Simulation summary

Formula  Symmetry  Case  Method  Remark  Result
B2 HfRu  Pm3̄m  (1 1 1) surface, terminated by a half-occupied layer of Ru over Hf  r²SCAN  -  half the trace of the surface stress tensor (tensile positive) 2.6 N/m
Ba₂IrPtZn₆  Fm3̄m  (1 1 0) surface, terminated by a half-occupied layer of Zn over Ba₂IrPtZn₂  r²SCAN  -  E_vac − E_F 3.37 eV
Sr(AsF₆)F  P1̄  (0 0 1) surface, terminated by F over F, from the bulk band edges  HSE06  -  electron affinity 3.75 eV
Y2Si2O7  P21/m  Cl on O's site, site 4f at 0.33 0.08 0.59  r2SCAN with HSE06 band edges  further charges may be stable  zero-phonon line for hole capture in charge state -1 5.14 eV; relaxation energy E_rel (hole capture, initial charge -1) 2.00 eV; average phonon energy for hole capture in charge state -1 53 meV; classical energy barrier for hole capture by multiphonon emission at charge -1 1.24 eV; peak emission energy E_em for hole capture at charge -1 (if radiative) 3.14 eV; PL FWHM (300 K, hole capture, initial charge -1) 0.87 eV